According to r2SCAN, TlMgI<sub>3</sub>(011) in Pnma has a surface energy of 0.15 J/m².

According to HSE06, ZrSnO<sub>3</sub> in R-3 has a calculated band gap of 2.94 eV.

According to r²SCAN+rVV10, Pd<sub>3</sub>Tl<sub>3</sub>Bi<sub>4</sub> in I-43d has a calculated band gap of 0.00 eV.

At the r2SCAN level, Sc37Si30S7 in C2/m shows a bulk modulus of 85 GPa.

At the HSE06 level, Y<sub>4</sub>PtTe<sub>5</sub> in C2/m shows a calculated least direct gap of 0.16 eV and a calculated band gap with spin-orbit coupling of 0.00 eV.

According to HSE06, Mo<sub>2</sub>Re<sub>3</sub>O<sub>2</sub>N<sub>8</sub>H<sub>5</sub> in Cm has a calculated least direct gap of 1.29 eV.

At the r2SCAN level, K<sub>2</sub>W<sub>4</sub>O<sub>13</sub> (potassium tetratungstate) in P-3 shows a volume of 14.5 Å³ per atom.

At the r²SCAN+U+rVV10 level, VWO<sub>5</sub>(001) in P4/n shows a surface energy of 0.38 J/m².

When MnO2 (pyrolusite, P42/mnm) is measured, the bulk modulus is 260 GPa (isothermal). According to r2SCAN, MnO<sub>2</sub> (manganese dioxide) in Pbca has a bulk modulus of 217 GPa.

At the r2SCAN level, Dy<sub>5</sub>Tm<sub>3</sub>Ir<sub>2</sub>In<sub>2</sub> in F-43m shows a volume of 25.8 Å³ per atom.

According to r2SCAN, Zr<sub>2</sub>VMnGe<sub>2</sub>(111) in P-4m2 has a work function of 4.32 eV.

At the r2SCAN level, the (0001) surface of Hf4Ag2AlN2 in P63/mmc (remark: on (0001), O next to Ag, H to Ag and Hf) shows an energy of H2O's fragments side by side in r2SCAN of 0.10 eV.

At the r²SCAN+rVV10 level, Na6Ag4Mg5Si5O20 in Pc shows a bulk modulus of 92 GPa.

At the r²SCAN+rVV10 level, Hg2GeSiS4 in I-42m shows a density of 4.99 g/cm³, an energy above competing phases of 114 meV/atom, a cohesive energy of 3.15 eV/atom and a states at Fermi level of 0.09 per eV per atom.

At the r2SCAN level, Zr<sub>3</sub>NiPt<sub>2</sub>(010) in Cmcm (no spin) shows a work function of 3.78 eV.

At the r²SCAN+rVV10 level, La<sub>6</sub>CuW<sub>2</sub>O<sub>13</sub>Cl<sub>5</sub>(010) in P-1 shows a surface energy of 0.75 J/m².